First-principles data

crystal, symmetry, method, bulk modulus B [GPa]
LiBaYSe3, Cmcm, r2SCAN+rVV10, 47
Li2IrH3, Immm, PBEsol, 82
Rb2Y2Al2OS6, P-31m, r2SCAN, 65
Nd6YGa, P4/mmm, r2SCAN, 36
Ag5CdSi, P4/mmm, r2SCAN, 93
CdZnInSbTe2, Pmn21, r2SCAN+rVV10, 46
LiZr3N4, Pm-3m, r2SCAN, 241
Cs4Pd, Cmcm, r2SCAN+rVV10, 3
Tl3ZrSnSe4I, P21, r2SCAN+rVV10, 22
Cs5As6I, P-6m2, r2SCAN+rVV10, 17
Be2In2Al2SeS7, P1, r2SCAN+rVV10, 53
Ba2Nb5O9, P4/mmm, r2SCAN, 194
CuZnVO4, R3, r2SCAN+U, 106
BaPtH3, I4/mmm, r2SCAN+rVV10, 53
FeGaF6, R-3, r2SCAN+U, 34
Li2PdH3, Cmmm, r2SCAN, 77